DFT results

## Ta2Ni3Rh (Amm2)
MACE-MPA-0 (machine-learned potential) results
remark: doubtful: the cell and its end members may not have kept one structure
TaRh2–TaNi2 mixing energy (Immm endmembers as reference): 7.850 meV/atom